Calculated properties

At the optB88-vdW level, CuAgAl₂C₂O₂Cl₈ [P1, no. 1] (remark: doubtful: it includes the strain energy of another functional's geometry) shows an energy of mixing from CuAlCOCl4 and AgAlCOCl4 in the P-1 structure of 3.526 meV/atom.